{"compound": "Li2HgBr4", "space_group": "I-42m", "system": "at 0.5 gigapascals", "method": "r2SCAN+rVV10", "volume [Å³ per atom]": 27}
{"compound": "KLi2Sb", "space_group": "Fm-3m", "method": "GGA-PBEsol", "mean electron mass [electron masses]": 0.47}
{"compound": "Bi2N", "space_group": "I41/amd", "method": "DFT-LDA", "energy of formation [eV per atom]": 0.5}
{"compound": "SrLiAuGeS2Se2", "space_group": "P1", "method": "HSE06 hybrid DFT", "hole mass (harmonic mean over directions) [m_e]": 0.486}
{"compound": "ZnCo3Ge2", "space_group": "P6/mmm", "method": "r2SCAN meta-GGA", "net moment [μB per atom]": 0.4}
{"compound": "NaLiSrBr4", "space_group": "Cm", "system": "at 3 gigapascals", "method": "HSE06 hybrid DFT", "lowest optical phonon at the zone centre (negative if imaginary) [cm⁻¹]": 34.25}
{"compound": "Fe2NiGa", "space_group": "F-43m", "method": "HSE06 hybrid DFT", "lowest optical phonon at the zone centre (negative if imaginary) [cm⁻¹]": -261.9}
{"compound": "Sr3Ag2Mg2P4", "space_group": "P-3m1", "system": "+2% (10-10) biaxial strain, out-of-plane dimension fixed", "method": "CAM-B3LYP", "calculated band gap [eV]": 3.3}
{"compound": "BaAgSn3", "space_group": "I4mm", "system": "in the BaCuSn3 lattice", "method": "PET-OMat-S (machine-learned potential)", "lowest optical phonon at the zone centre (negative if imaginary) [cm⁻¹]": 55.11}
{"compound": "BaPt3Ag2", "space_group": "P6/mmm", "method": "r2SCAN meta-GGA", "lowest optical phonon at the zone centre (negative if imaginary) [cm⁻¹]": 32.96}
{"compound": "Y3TeS2", "space_group": "P-3m1", "method": "HSE06 hybrid DFT", "density of states within about 0.2 eV of the Fermi level [states/eV per atom]": 0.454}
{"compound": "chalcopyrite ZnGeP2", "space_group": "I-42d", "system": "(001)-plane biaxial strain: +2.4%", "method": "r2SCAN meta-GGA", "lattice constant a [Å]": 5.575, "lattice constant c [Å]": 10.50, "density [g/cm³]": 4.071, "mean distance to the nearest neighbour [Å]": 2.358, "shortest distance from Zn to its first shell of neighbours [Å]": 2.389, "longest distance from Zn to its first shell of neighbours [Å]": 2.389, "experiment": "unstrained ZnGeP2 (chalcopyrite, I-42d): a = 5.465, c = 10.708 Å (single crystal), density = 4.04 g/cm³ (298 K)"}
{"compound": "AgNCO", "space_group": "Cmcm", "system": "(100)-plane biaxial strain: +2%", "method": "MACE-MPA-0+D3(BJ) (machine-learned potential)", "remark": "doubtful: it relaxed to a cell whose proportions differ from the given one's by over 8%; without LO-TO splitting", "top optical phonon [cm⁻¹]": 2021}
{"compound": "InGaAl2N3P", "space_group": "Pm", "method": "GGA-PBEsol", "remark": "without LO-TO splitting", "top optical phonon [cm⁻¹]": 601}
{"compound": "ZnCd2C3N6", "space_group": "C2/m", "method": "r2SCAN+D3(BJ)-ATM", "remark": "doubtful", "hole mass (harmonic mean over directions) [m_e]": 0.848}
{"compound": "CaSnTe2", "space_group": "R-3m", "method": "rSCAN", "mean electron mass [electron masses]": 0.22}
{"compound": "In3P2Sb", "space_group": "Cm", "method": "r2SCAN+SOC", "volume [Å³ per atom]": 29}
{"compound": "Sc2GeMoO8", "space_group": "I-4", "method": "mTASK", "mean electron mass [electron masses]": 2.39}
{"compound": "AlSe", "space_group": "P63/mmc", "method": "PET-OMAD-S (machine-learned potential)", "remark": "doubtful: it includes the strain energy of another functional's geometry", "energy of formation [eV per atom]": -0.4}
{"compound": "Ga2Al2P3Sb", "space_group": "P3m1", "method": "r2SCAN meta-GGA", "calculated smallest direct gap [eV]": 0.188}
{"compound": "CoBi2O6", "space_group": "P-31m", "method": "HSE06 hybrid DFT", "energy of formation [eV per atom]": -0.8}
{"compound": "SrAuZnSi2", "space_group": "I-4m2", "method": "GGA-PBEsol", "lowest optical phonon at the zone centre (negative if imaginary) [cm⁻¹]": 61.68, "resistivity from phonons at 300 K (in the basal plane) [μΩ cm]": 14.44, "resistivity from phonons at 300 K (along c) [μΩ cm]": 18.44, "electron-phonon coupling constant λ": 0.316, "electrons' mean free path at 300 K [nm]": 12.54}
{"compound": "NbMo2C", "space_group": "Cmcm", "method": "r2SCAN meta-GGA", "volume [Å³ per atom]": 13}
{"compound": "RuRh2Ga3", "space_group": "P4/mmm", "method": "HSE06 hybrid DFT", "volume [Å³ per atom]": 13}
{"compound": "FeGeO3", "space_group": "Pmma", "system": "on the lattice of CuGeO3", "method": "r2SCAN+rVV10", "spin polarisation near the Fermi level [%]": -88.98, "largest spin moment on one atom [μB]": 3.509}
{"compound": "Pb2GaNbO6", "space_group": "P4/mmm", "method": "GGA-PBEsol", "bulk modulus [GPa]": 179}
{"compound": "PtSSe", "space_group": "P3m1", "method": "rVV10", "lowest optical phonon at the zone centre (negative if imaginary) [cm⁻¹]": 24.85}
{"compound": "LaRhSi", "space_group": "P4/nmm", "system": "in the CaRhSi lattice", "method": "HSE06 hybrid DFT", "density of states within about 0.2 eV of the Fermi level [states/eV per atom]": 0.643}
{"compound": "InAl3Sb2P2", "space_group": "P3m1", "method": "PET-OMat-S (machine-learned potential)", "shear modulus (Hill average) [GPa]": 29.10, "Young's modulus (Hill average) [GPa]": 74.52, "elastic constant C11 [GPa]": 98.56, "elastic constant C12 [GPa]": 39.74, "elastic constant C13 [GPa]": 27.86, "elastic constant C33 [GPa]": 121.1}
{"compound": "Zr7NbPd2", "space_group": "Amm2", "method": "PET-MAD-S 1.6 (machine-learned potential)", "energy of formation [eV per atom]": -0.2}
{"compound": "LiZn2GaMg", "space_group": "I-4m2", "method": "GGA-PBEsol", "lowest optical phonon at the zone centre (negative if imaginary) [cm⁻¹]": 72.31}
{"compound": "Au2Ni2SnSb", "space_group": "I4mm", "method": "LAK", "density of states within about 0.2 eV of the Fermi level [states/eV per atom]": 0.614}